First-principles data

Q: What does HSE06 give for CdRbPBr3Cl3 [P1] (remark: doubtful)?
A: The conduction-band effective mass is 1.69 m_0.

Q: What does r2SCAN give for Zn2NaRbAs2 [P-3m1]?
A: The conduction-band effective mass is 0.09 m_0.

Task: estimate the LDA result for KBrF2 [P6_3/mmc].
Answer: conduction-band effective mass 0.95 m_0

Q: What does r2SCAN give for Sn2HgMgP4 [I-4]?
A: The conduction-band effective mass is 0.09 m_0.

Q: What does PBEsol give for Al2In2Sc3N7 [R-3m]?
A: The conduction-band effective mass is 0.38 m_0.

Task: estimate the LDA result for AgYF4 [P4/mmm].
Answer: conduction-band effective mass 0.53 m_0

Q: What does optB88-vdW give for Al4PAsSb2 [R3m]?
A: The conduction-band effective mass is 0.15 m_0.

Q: What does r2SCAN+rVV10 give for LiZrAsO5 [C2/c]?
A: The conduction-band effective mass is 0.62 m_0.

Task: estimate the LDA result for TaSe2H [R3m].
Answer: conduction-band effective mass 0.50 m_0

Q: What does GFN1-xTB (tight binding) give for B5P3AsSb [R3m]?
A: The conduction-band effective mass is 0.43 m_0.

Q: What does LDA give for InSc5N6 [P-3m1] (remark: doubtful: the gap is so narrow that the bands may be inverted)?
A: The conduction-band effective mass is 0.33 m_0.

Task: estimate the r2SCAN result for ZnAgSO4F [C2/c].
Answer: conduction-band effective mass 0.45 m_0